When MnScInF6 (P312) is calculated with r2SCAN+U, the principal EFG component V_zz at the Mn site is 1.80 ×10²¹ V/m², the electric field gradient asymmetry η at the manganese nucleus is 0.00, the magnitude of the Mn quadrupole coupling constant is 14.4 MHz, the highest nuclear quadrupole resonance frequency of manganese is 4.31 MHz, the principal EFG component V_zz at the Sc site is 1.18 ×10²¹ V/m² and the electric field gradient asymmetry η at the scandium nucleus is 0.00.
When hexagonal Ba₅Ga₅Si (P6̄m2) is calculated with DFT (r2SCAN), the cell volume per atom is 30.1 Å³ per atom.